We ran harmonic transition-state theory on rev-vdW-DF2 on H abstraction from adsorbed AlH2(N(CH3)2), giving AlH(N(CH3)2)* + H*, on Mo(110) (remark: this method missed its lab check on barriers; a bond is so stretched that an adsorbate may be little more than its pieces) and found that its log10 of the reverse reaction rate per site in s⁻¹ at unit coverages and 300 °C is 10.3.